Computed values

| formula | space group | theory | result |
|---|---|---|---|
| Rb2TaSeCl5 | I4mm | r²SCAN+rVV10 | field gradient Vzz (Rb) 1.39 ×10²¹ V/m²; field gradient's asymmetry (Rb) 0.12; quadrupole coupling size (Rb) 4.50 MHz; highest NQR line (Rb) 2.26 MHz; field gradient Vzz (Ta) -15.2 ×10²¹ V/m²; field gradient's asymmetry (Ta) 0.00 |
| ScPt2 | C2/m | DFT-r2SCAN | field gradient Vzz (Sc) 1.84 ×10²¹ V/m²; field gradient's asymmetry (Sc) 0.42; quadrupole coupling size (Sc) 9.80 MHz; highest NQR line (Sc) 2.06 MHz |
| LiMgScF6 | P4_2nm | DFT-r2SCAN | field gradient Vzz (Li) -0.052 ×10²¹ V/m²; field gradient's asymmetry (Li) 0.34; quadrupole coupling size (Li) 0.051 MHz; highest NQR line (Li) 0.026 MHz; field gradient Vzz (Mg) 0.60 ×10²¹ V/m²; field gradient's asymmetry (Mg) 0.35 |
| YCu6O8Cl | Fm-3m | DFT-r2SCAN | field gradient Vzz (Cl) 0.43 ×10²¹ V/m²; field gradient's asymmetry (Cl) 0.89; quadrupole coupling size (Cl) 0.845 MHz; highest NQR line (Cl) 0.474 MHz; field gradient Vzz (O) -12.4 ×10²¹ V/m²; field gradient's asymmetry (O) 0.26 |